Task: estimate the r²SCAN result for calcium acid pyrophosphate (space group C2/c).
Answer: highest polar LO phonon frequency 2923 1/cm

Q: What does r2SCAN and r2SCAN+rVV10 give for Sb2S3 (space group R-3m)?
A: The highest polar LO phonon frequency is 275 1/cm.

Q: What does r2SCAN+U+rVV10 and HSE06 give for V2Te2O7F2 (space group P-1)?
A: The highest polar LO phonon frequency is 1028 1/cm.

Task: estimate the r2SCAN and r2SCAN+rVV10 result for Al2Rb4S5 (space group Pna2_1).
Answer: highest polar LO phonon frequency 519 1/cm

Task: estimate the r2SCAN+rVV10 and HSE06 result for MnRb2S2 (space group Ibam).
Answer: highest polar LO phonon frequency 319 1/cm

Q: What does r²SCAN give for B6CdO18Pb8 (space group R-3)?
A: The highest polar LO phonon frequency is 1304 1/cm.

Task: estimate the r2SCAN and r2SCAN+rVV10 result for La2Se4Sn (space group C2/m).
Answer: highest polar LO phonon frequency 216 1/cm

Q: What does r2SCAN and r2SCAN+rVV10 give for gallium telluride (space group R3m)?
A: The highest polar LO phonon frequency is 287 1/cm.

Task: estimate the r²SCAN result for BaSnO2 (space group P21/c).
Answer: highest polar LO phonon frequency 619 1/cm

Task: estimate the r2SCAN and r2SCAN+rVV10 result for actinium chloride (space group P6_3/m).
Answer: highest polar LO phonon frequency 234 1/cm

Task: estimate the r²SCAN result for BaZn2(BO3)2 (space group P-1).
Answer: highest polar LO phonon frequency 1413 1/cm

Task: estimate the r2SCAN and r2SCAN+rVV10 result for DyIS (space group Pmmn).
Answer: highest polar LO phonon frequency 337 1/cm

Q: What does r2SCAN and r2SCAN+rVV10 give for Ba2CaOSb2Sr (space group Immm)?
A: The highest polar LO phonon frequency is 345 1/cm.

Q: What does r2SCAN and r2SCAN+rVV10 give for cesium selenocyanate (space group Pnma)?
A: The highest polar LO phonon frequency is 2106 1/cm.

Task: estimate the r²SCAN result for cadmium germanium nitride (space group I-42d).
Answer: highest polar LO phonon frequency 809 1/cm

Q: What does r2SCAN and PBEsol+U give for IrLa2O5 (space group I4/m)?
A: The highest polar LO phonon frequency is 678 1/cm.

Task: estimate the r²SCAN result for GeO5Sc2 (space group C2/c).
Answer: highest polar LO phonon frequency 870 1/cm

Task: estimate the r2SCAN and HSE06 result for Bi2CaO6Ru (space group C2).
Answer: highest polar LO phonon frequency 643 1/cm

Task: estimate the r²SCAN result for BaPt(BO3)2 (space group R-3).
Answer: highest polar LO phonon frequency 1335 1/cm

Task: estimate the r2SCAN and r2SCAN+rVV10 result for Au2BaS4Sn (space group C222_1).
Answer: highest polar LO phonon frequency 353 1/cm

Task: estimate the r²SCAN result for lanthanum copper oxysulfide (space group P4/nmm).
Answer: highest polar LO phonon frequency 561 1/cm

Task: estimate the r2SCAN and HSE06 result for CF2Gd2 (space group P-3m1).
Answer: highest polar LO phonon frequency 562 1/cm

Q: What does r²SCAN give for HgLiO4P (space group P-42_1m)?
A: The highest polar LO phonon frequency is 1106 1/cm.

Q: What does r2SCAN and r2SCAN+rVV10 give for K3S4Ta (space group Pnma)?
A: The highest polar LO phonon frequency is 455 1/cm.